Simulation summary

Compound  Symmetry  Theory  Remark  Enthalpy of mixing ΔH_mix from the Imm2 end members Ga5NP4 and Al5NP4 [meV per atom]
monoclinic AlGa4NP4  Cm  PBEsol+D3(BJ)  doubtful: it includes the strain energy of another functional's geometry  -10.97
Al3Ga2NP4  Imm2  PBEsol+D3(BJ)  doubtful: it includes the strain energy of another functional's geometry  22.39